Ti(OtBu)4 adsorbed on α-cristobalite SiO2(101) with 4.9 single silanols per nm², molecular adsorbate, areal density 0.61 nm⁻²
functional: rev-vdW-DF2//r2SCAN+rVV10
remark: the same calculation in r2SCAN+rVV10 missed its lab check
electronic adsorption energy ΔE_ads, exothermic negative: -1.21 eV

SiMe3(NMe2) adsorbed on Si(100)-(2×1), with one H on each dimer atom, coverage 0.85 per nm², intact
functional: RPBE-D3//r2SCAN+rVV10
remark: not checked against measurements
electronic adsorption energy ΔE_ads, exothermic negative: -0.41 eV

BCl3/Co(0001) adsorption system
functional: optB88-vdW//rev-vdW-DF2
remark: the same calculation in rev-vdW-DF2 missed its lab check
adsorbate binding energy (negative = attractive): -1.23 eV
formation energy w.r.t. HCl(g) + BH3(g) + H2(g): -3.65 eV

N2O adsorbed on amorphous HfO2 with 6.7 OH per nm², coverage 0.84 per nm², intact
functional: RPBE-D3//r2SCAN+rVV10
remark: not checked against measurements; one small patch, and a learned potential made the glass
electronic adsorption energy ΔE_ads, exothermic negative: -0.34 eV

H2S on an a-Al2O3 surface with an OH density of 7.2 nm⁻², molecular adsorbate, areal density 0.90 nm⁻²
functional: rev-vdW-DF2//r2SCAN+rVV10
remark: not checked against measurements; one small patch, and a learned potential made the glass; the surface is metastable, as it has a lower form
electronic adsorption energy ΔE_ads, exothermic negative: -0.59 eV

SiH2I2/CoSi2(110) with mixed Co/Si termination
functional: RPBE//rev-vdW-DF2
remark: the same calculation in rev-vdW-DF2 missed its lab check
adsorbate binding energy (negative = attractive): 0.03 eV
formation energy w.r.t. HI(g) + SiH4(g) + H2(g): -1.20 eV

surface-bound Al(2,4-pentanedionate)I2 on RhAl (110), Al/Rh-terminated, acac: acetylacetonate
functional: optB88-vdW//rev-vdW-DF2
remark: the same calculation in rev-vdW-DF2 missed its lab check; an adsorbate has partly split; some starts fell apart, so it may be short-lived
adsorbate binding energy (negative = attractive): -2.99 eV
E_f [Al(s)/CH4(g)/H2O(g)/HI(g)/H2(g) references]: -1.98 eV

MgCp2 adsorbed on bare monoclinic ZrO2(-111), coverage 0.75 per nm², intact
functional: HSE06-D3//r2SCAN+rVV10
remark: not checked against measurements; partly dissociated, with a bond stretched by over 18%
electronic adsorption energy ΔE_ads, exothermic negative: -2.32 eV

EtCOOH adsorbed on bare anatase TiO2(101), coverage 0.86 per nm², intact
functional: ωB97M-V//r2SCAN+rVV10
electronic adsorption energy ΔE_ads, exothermic negative: -1.42 eV

SiH4 adsorbed on the Mo-precovered (19.4 nm⁻²), Si-terminated (112) surface of tetragonal MoSi2, in-plane cell area 1.24 nm²
functional: r2SCAN+rVV10//rev-vdW-DF2
remark: the same calculation in rev-vdW-DF2 missed its lab check on clean surfaces; the surface itself rearranges; it may split as it lands
adsorbate binding energy (negative = attractive): -2.80 eV

InMe3 adsorbed on 4H-SiC(0001), with one H on each top Si atom, coverage 1.02 per nm², intact
functional: r2SCAN+rVV10
remark: not checked against measurements
electronic adsorption energy ΔE_ads, exothermic negative: -0.41 eV

SiH2Cl2 on an unpassivated Ge(100) wafer surface, p(2×2) with buckled dimers, molecular adsorbate, areal density 0.78 nm⁻²
functional: RPA@PBEsol//r2SCAN+rVV10
remark: not checked against measurements; at best metastable, as a reacted form is lower in r2SCAN+rVV10
electronic adsorption energy ΔE_ads, exothermic negative: -0.34 eV

F* on Ir(111) with 7.8 pre-adsorbed O* per nm², in-plane cell area 1.03 nm²
functional: RPBE//rev-vdW-DF2
remark: the same calculation in rev-vdW-DF2 missed its lab check on clean surfaces
adsorbate binding energy (negative = attractive): -2.80 eV
ΔΔE_ads vs. clean surface (positive = weaker binding): 0.39 eV

H2S adsorbed on AlN(10-10), with one NH2 on each top Al and one H on each top N, coverage 1.08 per nm², intact
functional: rev-vdW-DF2//r2SCAN+rVV10
remark: not checked against measurements; at best metastable, as a reacted form is lower in r2SCAN+rVV10
electronic adsorption energy ΔE_ads, exothermic negative: -0.32 eV

CH3NH2/Ru(10-11) adsorption system
functional: optB88-vdW//rev-vdW-DF2
remark: the same calculation in rev-vdW-DF2 missed its lab check
adsorbate binding energy (negative = attractive): -1.44 eV
formation energy w.r.t. CH4(g) + NH3(g) + H2(g): -0.41 eV

HfBr4 over Mo(110) half covered by a (2×1) O adlayer in threefold hollows, molecular adsorbate, areal density 0.89 nm⁻²
functional: r2SCAN+rVV10
remark: not checked against measurements; partly dissociated, with a bond stretched by over 18%
electronic adsorption energy ΔE_ads, exothermic negative: -3.19 eV